Computed values

According to r2SCAN+rVV10//rev-vdW-DF2, the bond-breaking step MoOF4* → MoOF3* + fluorine adatom on molybdenum (110) with a preadsorbed CO density of 10.7 nm⁻² (cell cross-section 1.12 nm^2) (remark: the same calculation in rev-vdW-DF2 missed its lab check on clean surfaces' barriers; any barrier to entering the layer is left out) has an Ea,app (from the gas-phase reactant) of -1.07 eV.
According to ωB97M-V/SMD//B3LYP-D4, the aqueous Si(GeH3)2(OH)-GeH3 + HF + H3O⁺ reaction (Si–Ge cleavage, SiGe cluster model) (reactants plus 3 explicit H2O, preformed etchant complex conc. 1 M, associative mechanism, alt. to lowest path found) (remark: this method missed its lab check; ωB97M-V's barriers for Ge and SiGe are far above those from measured etch rates) has a Gibbs energy of activation at 25 °C taken as the largest increase from the reactants or any preceding minimum of 102.7 kJ mol⁻¹.
At the DD-PBE0 on HSE06 geometries level, the Al–N complex (AlHf–NO) in ferroelectric orthorhombic HfO2 (charge -1, spin 1/2, on the O site with 3 Hf at a mean 2.10 Å, about C1 symmetry, nucleus: O with 3 Hf at 2.04 to 2.14 Å, 2.88 Å from the atom with the most spin) (remark: the electron may be partly the host's own) shows an isotropic ¹⁷O HFCC of -7.65 MHz, an A_dip(¹⁷O) (A∥ = A_iso + 2A_dip) of -3.30 MHz, an eQV_zz/h at the ¹⁷O nucleus of 1.90 MHz and an integrated spin magnetization in the atom's Voronoi volume of 0.018 electrons.
According to RPBE//rev-vdW-DF2, the reaction Ni(dmap)2* → Ni(CH3N(CH3)CH2C(CH3)O)(dmap)* + H* on Ni/Si-terminated NiSi(111) precovered with 3.9 CH3 per nm² (1.54 nm² cell, dmap: 1-dimethylamino-2-propoxide) (remark: the barrier may be far too high, as the path may not begin at the reactant's lowest pose; the layer rearranges into a higher form than its reference, and a lower one may exist) has an Ea,app (from the gas-phase reactant) of 3.11 eV.
At the HSE06 on r2SCAN geometries level, an O atom (bonded to 4 Zn; 3.46 Å from the defect) at an O vacancy (charge 0; the missing O was bonded to 2 In and 2 Zn; nearest metals In at 1.7 Å, Zn at 2.1 Å, Zn at 2.4 Å, In at 2.6 Å and Zn at 3.2 Å) in In-Zn-O in the amorphous phase (In:Zn at. ratio 1:2) (remark: such values missed their lab check; a learned potential made the glass; it may ionize in a larger cell) shows a NQCC C_Q for ¹⁷O of -3.40 MHz.
At the DD-PBE0 on HSE06 geometries level, a substitutional Os impurity (OsC) in diamond (C) (charge +1, spin 1/2, about D2d symmetry, nucleus: C with 4 C at 1.53 to 1.54 Å, 5.05 Å from the atom with the most spin, mean of 4 alike) shows a ¹³C Fermi contact term a of 2.34 MHz, a ¹³C anisotropic hyperfine parameter b (A∥ = a + 2b) of 0.43 MHz and an integrated spin magnetization in the atom's Voronoi volume of 0.003 electrons.
According to binary-encounter-Bethe (BEB) theory on Hartree-Fock orbitals with an ωB97M-V threshold, gaseous Co(CO)2(NO)(py) (name: dicarbonyl(nitrosyl)(pyridine)cobalt) (remark: not checked against measurements; its ionization threshold is unsure; spin-contaminated) has a maximum total electron ionization cross section σ_max of 21.3 Å² and an electron ionization (EI) cross-section peak energy of 94 eV.
According to HSE06-D3(BJ)//r2SCAN+rVV10 with a ωB97M-V cluster correction, the etch step (*N)3Si(NH2) + HCl(g) → (*N)3SiCl + NH3(g) (HCl replacing NH2) on a-Si3N4 surface model with 4.3 NH2 sites and 4.3 NH sites per nm² (initial d(Si-N) = 1.72, 1.75, 1.77, 1.77 Å at the reacting Si, 1.72 Å bond broken, cell area 1.16 nm²) (remark: not checked against measurements; a proton is already shared or passed in the adsorbed state; one patch of a glass that a learned potential made; one site of one small amorphous model; the surface is metastable, as it has a lower form) has an E_ads = E(surface + reactant) − E(surface) − E(reactant) of -1.28 eV.
At the ωB97M-V//ωB97X-D3(BJ) level, the reactant complex of the gas-phase oxidative addition IrH(PF3)3 + N2H4 → IrH(NH2)2(PF3)3 (singlet) (remark: not checked against measurements; strong spin-orbit coupling is left out) shows a H_rel (298 K, separated reactants as zero) of -91.3 kJ mol⁻¹.
At the r2SCAN+rVV10 level, a ferroelectric o-phase (Pca21) ZrO2 (001) layer between two grounded Ti (0001) contacts (8 cation monolayers, misfit taken up by straining the hcp Ti, atomically abrupt interfaces, no domain walls, polarization referred to the cubic fluorite structure) (remark: the same calculation in HSE06 missed its lab check; the film became distorted at an interface) shows an n-type SBH (polarization away from the interface) of 0.77 eV and an EC − EF at the interface that the polarisation points towards of 0.44 eV.
According to r2SCAN, P in an interstitial position (P_{i}) in Al1 N2 Ti1 (No. 141) (P replaces N and the displaced N goes off-lattice (lowest-energy site), neighbours 3 Al/3 Ti/2 N) has a P LVM energy (lowest of 3 modes, fixed host) of 56 meV, a second-lowest of the three local vibrational mode energies of P (host atoms fixed) of 57 meV and an energy of the highest of the three local vibrational modes of P in a frozen host lattice of 64 meV.
At the r2SCAN on HSE06 geometries level, Mn on Si's site in 3C-SiC (F-43m) (3C polytype, charge +1, spin 1, about Td symmetry, nucleus: Si with 4 C at 1.88 to 1.89 Å, 5.35 Å from the atom with the most spin, mean of 12 alike) (remark: may be spin-contaminated) shows an integrated spin magnetization in the atom's Voronoi volume of 0.000 electrons.
According to PBEsol on HSE06 geometries, the N–N complex (NO–NO) in baddeleyite (ZrO2) (charge +2, spin 1, on the O site with 3 Zr at a mean 2.09 Å and the O site with 3 Zr at a mean 2.09 Å, about C1 symmetry, nucleus: N with 1 N at 1.26 Å and 2 Zr at 2.23 to 2.28 Å, part of the defect and with the most spin) (remark: the ground state is unsure) has a ¹⁴N isotropic hyperfine coupling constant of 7.54 MHz, a ¹⁴N anisotropic hyperfine constant b (A∥ = a + 2b) of -9.90 MHz and an integrated spin magnetization in the atom's Voronoi volume of 0.772 electrons.
At the r2SCAN-D4/SMD//B3LYP-D4 level, the aqueous cleavage of the Si-Ge bond of Si(OH)2-Ge on an edge of a ten-atom cage cut from silicon and capped with H, as on a (100) face, with Si elsewhere (a cluster model of SiGe) by OH⁻ (3 further explicit waters, etchant at 1 mol/L, associative path) (remark: this method missed its lab check) shows a Gibbs energy change ΔG for forming the prereaction complex from the separated reactants at 25 °C of -30.6 kJ mol⁻¹, a relative Gibbs energy of TS1 (Si-O formation, 25 °C, separated reactants taken as zero) of 30.2 kJ mol⁻¹, a relative Gibbs energy of intermediate 1 (adduct, 25 °C, separated reactants = 0) of -10.2 kJ mol⁻¹, a relative Gibbs energy ΔG of INT2 (bond cleaved, incoming group bound to the central atom, 25 °C, separated reactants as zero) of -62.9 kJ mol⁻¹, a ΔG(separated reactants → H-transfer TS3) at 25 °C of -44.9 kJ mol⁻¹ and a Gibbs free energy of the product complex relative to the separated reactants at 25 °C of -95.3 kJ mol⁻¹.
At the rev-vdW-DF2 level, atomic F on the Si-terminated C49-TiSi2(021) surface (axes a < c < b, the most weakly bound atom of an adsorbed layer of 9.8 F atoms/nm² (8 per cell), with the others left on the surface, most stable site) (remark: the real surface would probably be partly covered by its own adatoms) shows a perpendicular height of fluorine measured from the outermost atoms of the clean surface of 0.68 angstrom, a nearest F–Si separation of 1.71 angstrom, a r(F···F) to the closest other F in the layer of 2.38 angstrom and a net Bader charge of F of -0.85 e.
According to DD-PBE0 on HSE06 geometries, interstitial Ti in zinc-blende GaAs (F-43m) (charge +1, spin 3/2, about Td symmetry) has a combined contribution of all arsenic atoms to the net spin magnetisation of 0.64 electrons, a combined contribution of all gallium atoms to the net spin magnetisation of 0.41 electrons and a combined contribution of all titanium atoms to the net spin magnetisation of 1.96 electrons.
According to rev-vdW-DF2 with HSE06 band edges, a Li-on-Bi substitution (LiBi) in Bi1 Sb1 Te3 (No. 10) (chemically ordered alloy, elemental reservoirs (Δμi = 0 for all species)) (remark: an unsure finite-size correction; not checked against measurements) has a formation energy for EF in the middle of the band gap of -0.95 eV and a stable charge state q at midgap EF of -2 e.
At the DD-PBE0 level, fluorine incorporated in place of oxygen in an amorphous oxide of In, Ga and Zn in the atomic ratio 2:1:1 (in place of an O atom that was bonded to two Zn (1.91, 1.95 Å) and two In (2.18, 2.28 Å)) (remark: a learned potential made the glass; not checked against measurements; one site in one model) shows a Fermi level, counted upwards from the conduction band minimum, at which the ion takes two electrons and parts into a neutral O vacancy and a distant ion (charge +1) of 0.48 eV.
According to r2SCAN+rVV10 on rev-vdW-DF2 geometries, an ordered monolayer of the alcohol C8H18O (R-OH → RO* + H*, R = octyl, H* on a surface anion) on clean MgO(100) surface (3.25 × 10¹⁴ molecules/cm², 2 per cell) (remark: not checked against measurements; protons moved, so the layer isn't quite the equation's product) has a per-molecule reaction energy ΔEr (from the uncoated surface and gaseous reactant, ΔEr < 0 favorable) of -1.40 eV.
At the rev-vdW-DF2 level, a bilayer of GaSe-type GaInSe2 (Se-Ga-In-Se from the bottom) midway between AbbA BccB and AbbA CaaC stacking (site letters run upward through the stack, cations lowercase and anions uppercase) (remark: not checked against measurements; sensitive to the choice of valence shells) shows a relative energy with respect to AbbA BccB stacking of 18.90 meV per unit cell and a distance from the top atomic plane of the lower layer to the bottom atomic plane of the upper layer of 3.237 angstrom.
According to r2SCAN, an In atom (bonded to 6 O; 3.18 Å from the defect) at interstitial H (charge +1; as a hydroxyl; nearest metals In at 2.5 Å, In at 2.6 Å, In at 2.8 Å, Ga at 2.8 Å and In at 3.1 Å) in In-Ga-O in the amorphous phase (In:Ga at. ratio 2:1) (remark: such values missed their lab check, which had only other elements; a learned potential made the glass) has an indium-115 quadrupolar coupling C_Q of -205 MHz and a quadrupolar asymmetry of 0.12.
According to PBEsol on HSE06 geometries, Ag on Zn's site next to a vacancy of Zn in wurtzite ZnO (P63mc) (charge -2, spin 1/2, about Cs symmetry, nucleus: O with 4 Zn at 1.95 to 1.98 Å, 4.75 Å from the atom with the most spin, mean of 2 alike) (remark: rough, as it's sensitive to the k-mesh) has an isotropic ¹⁷O HFCC of -0.59 MHz and an A_dip(¹⁷O) (A∥ = A_iso + 2A_dip) of -1.80 MHz.
At the binary-encounter-Bethe (BEB) theory on G0W0 levels//ωB97X-D3(BJ) level, gaseous MoBr2(CO)3 (name: dibromotricarbonylmolybdenum) (remark: not checked against measurements; a ground state's spin is unsure) shows a σ_ion (total, electron impact, 70 eV) of 22.4 Å², a σ_ion (total, electron impact, 100 eV) of 21.9 Å², a σ_ion (total, electron impact, 200 eV) of 17.5 Å², a σ_ion (total, electron impact, 500 eV) of 10.4 Å² and a σ_ion (total, electron impact, 1000 eV) of 6.33 Å².
At the PBEsol ΔSCF on r2SCAN+rVV10 geometries level, a C atom (in CH2Ga; bonded to 2 H and Ga, and to Ga of the surface) of the adsorbed product of the step O-GaMe2* → O-Ga(CH2)* + CH4 (earlier: GaMe3 binds at O-H and loses Me as CH4) on hydroxylated β-Ga2O3(010), with 5.8 terminal OH and 5.8 bridging OH per nm² (coverage 0.73 per nm²) (remark: its lab check passed, but had no case like this; the product may have lower forms) shows a C 1s BE (vs. E_vac of the adsorbate-free surface, one-point calibration to experiment) of 288.36 eV.
According to DD-PBE0 on HSE06 geometries, a Mn-on-Si substitution (MnSi) in N2 O1 Si2 (No. 36) (charge +1, spin 1, about C1 symmetry, nucleus: Si with 1 O at 1.61 Å and 3 N at 1.71 to 1.77 Å, 3.07 Å from the atom with the most spin, mean of 2 alike) has an integrated spin magnetization in the atom's Voronoi volume of 0.008 electrons.
According to PBEsol, the band of the O-H stretch of hydrogen-bonded OH bonded to Ga and In (the lower in wavenumber of 2 such; one mode per cell) at the reacting site before the step O-H* + O-WF5* → (O)2WF4* + HF (earlier: WF6 binds at O-H and loses F as HF) on a-InGaZnO4 (6.9 OH/nm²) (supercell cross-section 1.2 nm²) (remark: one small patch, and a learned potential made the glass) has an avg. bond length (stretching bonds) of 1.009 angstrom.
According to r2SCAN+rVV10, the band of the bend of OH bonded to La and Si (the 3rd highest in wavenumber of 3 such; one mode per cell) at the reacting site after the step La-O-H* + HfCl4 → La-O-HfCl3* + HCl (earlier: LaCp3 binds at O-H and loses Cp as CpH, then H2O replaces the grafted group's Cp with OH, releasing CpH (twice)) on α-cristobalite SiO2(101) with 4.9 single silanols per nm² (1.6 nm² cell) (remark: not checked against measurements; the product may have lower forms) has a surface-normal component of the infrared intensity per cell of 0.9 km/mol.
At the r2SCAN level, the Ca–N complex (CaY–NO) in C-type Y2O3 (energetically preferred configuration in each charge state) (remark: not checked against measurements) shows a relaxation volume in charge state +2 with the Fermi level at the valence band maximum of 8.4 Å^3 and a trace of the relaxation volume tensor for q = +2, EF at the CBM of 17.1 Å^3.
According to ωB97X-D3(BJ), the gas-phase ligand exchange PtF6 + Ga(CH3)3 → Pt(CH3)F5 + Ga(CH3)2F has an activation entropy ΔS‡ at 298 K and 1 bar (triplet pathway, relative to isolated reactants) of -107.6 J/(mol K) and a ZPE correction to ΔH‡ (triplet surface, relative to separated reactants) of -13.0 kJ mol⁻¹.
At the ωB97X-D3(BJ) level, the bimolecular gas-phase exchange Hf(CH3)2Cl2 + Al(CH3)3 → Hf(CH3)3Cl + Al(CH3)2Cl shows a ΔrS(298 K, 1 bar) of 18.7 J/(mol K) and a ZPE contribution to the enthalpy of reaction of -3.1 kJ mol⁻¹.
At the rev-vdW-DF2 level, the reaction Al(CH3CH(CH2)CH3)2(acac)* → Al(CH3CH(CH2)CH3)(acac)* + CH3CH(CH2)CH3* on Al/Cu-terminated θ-CuAl2(101) (acac: acetylacetonate) shows a length of the breaking Al-C bond in the transition state of 2.52 angstrom, a magnitude of the TS imaginary frequency with the slab atoms held fixed of 28 cm^-1, a net Bader charge of the adsorbate at the transition state of -1.43 e and a ZPE correction to Ea,fwd of -0.04 eV.
At the r2SCAN level, an O atom (bonded to 3 In and 1 Zn; to 3 In without the defect; 3.63 Å from the defect) at an O vacancy with one H 3.7 Å away (charge +1; as H on metal; the missing O was bonded to 3 In and 1 Zn; the metals nearest to the vacant site are Zn at 1.6 Å, In at 2.1 Å, In at 2.6 Å, Zn at 3.0 Å and In at 3.0 Å) in amorphous multicomponent oxide with In, Ga and Zn cations in a mole ratio of 5:1:3 (remark: such values missed their lab check; a learned potential made the glass) shows a NQCC C_Q for ¹⁷O of 3.39 MHz and a quadrupolar asymmetry of 0.69.